Simulation summary

| Formula | Symmetry | Method | Energy relative to the zinc blende structure [meV/atom] |
|---|---|---|---|
| hexagonal AlN (aluminum nitride) | P6̄m2 | DFT (PBEsol) | 736.1 |